{"compound": "Cu2ZnGeS4", "space_group": "Ama2", "method": "LDA", "remark": "doubtful: it includes the strain energy of another functional's geometry", "energy relative to the I-42m ordering [meV per atom]": 5.438}
{"compound": "Na2InGaTe4", "space_group": "Amm2", "method": "HSE06", "energy relative to the I-42m ordering [meV per atom]": 6.377}
{"compound": "AuCu2GaTe4", "space_group": "Amm2", "method": "PBEsol", "remark": "doubtful", "energy relative to the I-42m ordering [meV per atom]": -6.349}
{"compound": "Mg2AuInS4", "space_group": "Amm2", "method": "PET-OMAD-S (machine-learned potential)", "energy relative to the I-42m ordering [meV per atom]": 41.41}
{"compound": "AgNaIn2Te4", "space_group": "Amm2", "method": "r2SCAN", "remark": "doubtful: it includes the strain energy of another functional's geometry", "energy relative to the I-42m ordering [meV per atom]": 5.933}
{"compound": "ordered In0.75Al0.25Sb", "space_group": "Pc", "method": "PBEsol", "energy relative to the I-42m ordering [meV per atom]": 2.896}
{"compound": "Cu2CdSnSe4", "space_group": "Amm2", "method": "PET-OMat-S (machine-learned potential)", "energy relative to the I-42m ordering [meV per atom]": 39.87}
{"compound": "ZnIn2SnSb4", "space_group": "Amm2", "method": "SOGGA", "energy relative to the I-42m ordering [meV per atom]": 9.126}
{"compound": "Sn4SbAs2", "space_group": "Ama2", "method": "HSE06", "remark": "doubtful: it includes the strain energy of another functional's geometry", "energy relative to the I-42m ordering [meV per atom]": 28.84}
{"compound": "Li2HgBr4", "space_group": "Ama2", "method": "PBEsol+D3(BJ)", "remark": "doubtful: it includes the strain energy of another functional's geometry", "energy relative to the I-42m ordering [meV per atom]": 18.37}
{"compound": "ordered Mg0.25Hg0.75Se", "space_group": "Pmm2", "method": "LDA", "remark": "doubtful: it includes the strain energy of another functional's geometry", "energy relative to the I-42m ordering [meV per atom]": -2.672}
{"compound": "In2CuMnS4", "space_group": "Pmm2", "method": "LDA", "remark": "doubtful: it includes the strain energy of another functional's geometry", "energy relative to the I-42m ordering [meV per atom]": 9.953}
{"compound": "Ag3BiO4", "space_group": "Aem2", "method": "HSE06", "remark": "doubtful: it includes the strain energy of another functional's geometry", "energy relative to the I-42m ordering [meV per atom]": -23.28}
{"compound": "ordered Mg0.25Cd0.75Te", "space_group": "Pc", "method": "r2SCAN+D4", "remark": "doubtful: it includes the strain energy of another functional's geometry", "energy relative to the I-42m ordering [meV per atom]": -0.113}
{"compound": "MgGa2Te4", "space_group": "Ama2", "method": "HSE12", "remark": "doubtful: it includes the strain energy of another functional's geometry", "energy relative to the I-42m ordering [meV per atom]": 8.043}
{"compound": "In4AsSb3", "space_group": "Amm2", "method": "HSE06", "remark": "doubtful: it includes the strain energy of another functional's geometry", "energy relative to the I-42m ordering [meV per atom]": 6.507}